Simulation summary

Within LAK, Ge2Se8SiSn in P2, #3 (remark: doubtful: it includes the strain energy of another functional's geometry) is found to have a formation energy from the elements of -0.35 eV per atom.
A sheet of S8Sn2TiV in P2/m, #10 (layer count 1) was studied in rVV10, where its formation energy from the elements equals -0.68 eV per atom.
AgCl3Rb in C2/c, #15 was studied in SevenNet-l3i5 (machine-learned potential) (remark: doubtful: it relaxed to a cell whose proportions differ from the given one's by over 8%), where its formation energy from the elements equals -1.07 eV per atom.
Within hybrid DFT (HSE06), Ga4InO12Sc3 in C2/m, #12 is found to have a formation energy from the elements of -2.58 eV per atom.
Within hybrid DFT (HSE06), C2InV5 in Immm, #71 is found to have a formation energy from the elements of -0.40 eV per atom.
RbK2TiCl6 in R-3 was studied in DFT (PBEsol), where its formation energy from the elements equals -1.88 eV per atom.
Ba4BiLi4Sb3 in I4mm, #107 was studied in vdW-DF2 (remark: doubtful: it includes the strain energy of another functional's geometry), where its formation energy from the elements equals -1.00 eV per atom.
Within DFT (r2SCAN), Co2Ni4Al9 in R3 is found to have a formation energy from the elements of -0.57 eV per atom.
CdHg3Te5Zn in Imm2, #44 was studied in DFT (r2SCAN), where its formation energy from the elements equals -0.33 eV per atom.
Within PET-OMAD-S (machine-learned potential), N4SeTeZr4 in C2/m, #12 is found to have a formation energy from the elements of -1.66 eV per atom.
MnMo5Nb6 in Immm, #71 was studied in hybrid DFT (HSE06) (remark: doubtful: it includes the strain energy of another functional's geometry), where its formation energy from the elements equals 0.02 eV per atom.
AlFe4Ga3Ir4Mn4 in P-43m, #215 was studied in DFT (r2SCAN), where its formation energy from the elements equals -0.35 eV per atom.
Ca2Pd3 in P4/mbm was studied in hybrid DFT (HSE06) (remark: doubtful: it includes the strain energy of another functional's geometry), where its formation energy from the elements equals -0.73 eV per atom.
Fe9Se8 in Fm-3m was studied in DFT (PBEsol) (remark: doubtful), where its formation energy from the elements equals -0.22 eV per atom.
Within optB88-vdW, Hf3NZr6 in Cmc21, #36 (remark: doubtful: it includes the strain energy of another functional's geometry) is found to have a formation energy from the elements of -0.46 eV per atom.
Mg3Sn5O8 in Cmm2 was studied in DFT (LDA) (remark: doubtful: it includes the strain energy of another functional's geometry), where its formation energy from the elements equals -1.88 eV per atom.
Al2Ni2Se5 in P-3m1, #164 was studied in rVV10 (remark: not the ground state; doubtful), where its formation energy from the elements equals -0.49 eV per atom.
NiRhY3 in P21/m, #11 was studied in GAM (remark: doubtful: it includes the strain energy of another functional's geometry), where its formation energy from the elements equals -0.28 eV per atom.
Within hybrid DFT (HSE06), a sheet of PbAt2 in P63mc (1 layer) (remark: doubtful: it includes the strain energy of another functional's geometry) is found to have a formation energy from the elements of -0.95 eV per atom.
Within DFT (PBEsol), SiTi2Zn5 in Pbam, #55 is found to have a formation energy from the elements of -0.35 eV per atom.
AgCuAlInTe4 in I-4 was studied in SOGGA, where its formation energy from the elements equals -0.20 eV per atom.
tetragonal BiOCl in P4/nmm was studied in rev-vdW-DF2, where its formation energy from the elements equals -1.46 eV per atom. In the lab, BiOCl (P4/nmm) shows a formation enthalpy of -87.3 kcal/mol (298 K).
Within LAK, Al2BGa2InP6 in Cm, #8 (remark: doubtful: it includes the strain energy of another functional's geometry) is found to have a formation energy from the elements of -0.42 eV per atom.
Within r2SCAN+SOC, Ti2InN in R3m (remark: doubtful: it includes the strain energy of another functional's geometry) is found to have a formation energy from the elements of -1.20 eV per atom.
AlS6Y4 in C2, #5 was studied in LAK (remark: doubtful: it includes the strain energy of another functional's geometry), where its formation energy from the elements equals -1.95 eV per atom.
C5NbTa4 in I4/m, #87 was studied in r2SCAN+SOC (remark: doubtful: it includes the strain energy of another functional's geometry), where its formation energy from the elements equals -0.73 eV per atom.
cubic CaF2 was studied in DFT (PBEsol), where its formation energy from the elements equals -3.96 eV per atom. Experiment gives it a formation enthalpy of -1219.6 kJ/mol (fluorite, 298.15 K).
Within SevenNet-l3i5 (machine-learned potential), Cl8Cs3I4KTe2 in P-4m2, #115 is found to have a formation energy from the elements of -1.19 eV per atom.
A sheet of Pt3S2Se3Te was studied in AM05 (remark: doubtful: it includes the strain energy of another functional's geometry), where its formation energy from the elements equals -0.28 eV per atom.
Within PBEsol+D3, Cd2STe in Pmn21, #31 (remark: doubtful: it includes the strain energy of another functional's geometry) is found to have a formation energy from the elements of -0.47 eV per atom.
Within DFT (r2SCAN), LuMg3N3O3Sc2 in C2/m, #12 is found to have a formation energy from the elements of -2.46 eV per atom.
C7Hf2Ta2V3 in R3m, #160 was studied in DFT (PBEsol), where its formation energy from the elements equals -0.66 eV per atom.